Computed values

With r2SCAN ΔSCF on r2SCAN+rVV10 geometries, we obtain for a surface Co atom (bonded to 9 Co, and to 2 C and Ru of the adsorbate; 0.3 Å above the adsorbate-free surface's top heavy atom) beside intact adsorbed RuCp2 on pristine Co(0001) (coverage = 1.19/nm2) (remark: its lab check passed, but had no case like this; partly dissociated, with a bond stretched by over 18%; at best metastable, as a reacted form is lower; about the mean of a spin-split line) a core-level Co 2p3/2 binding-energy shift (relative to the substrate's own line) of -0.03 eV, an initial-state part of the Co 2p3/2 shift (relative to the substrate's own line) of 0.03 eV and a final-state (screening) part of the Co 2p3/2 shift (relative to the substrate's own line) of -0.06 eV.